{"compound": "oxygen in place of carbon close to where SiO2 meets the polar surfaces of the 4H polytype of SiC", "system": "4H-SiC(000-1) C face against SiO2, interface 2, 3.6 Å into the 4H-SiC, 4 Si nearest neighbours", "method": "HSE06", "remark": "one site in one model", "net spin polarization N↑ − N↓ in charge state +2 [μB]": 0.00, "nearest-neighbour distance of the O atom (O–Si), q = +2 [Å]": 1.877, "intrinsic atomic orbital (IAO) partial charge of O in charge state +2 [e]": -0.78}
{"compound": "Si on Ga's site with added H near the interface of Al2O3 on cation-terminated In0.5Ga0.5As(001)", "system": "3.7 Å into In0.5Ga0.5As from interface 1 (cation-terminated top (001) face of In0.5Ga0.5As, in contact with Al2O3)", "method": "HSE06", "remark": "one site in one model", "net spin polarization N↑ − N↓ in charge state +1 [μB]": 1, "max. Hirshfeld spin per atom (As, q = +1) [μB]": 0.50}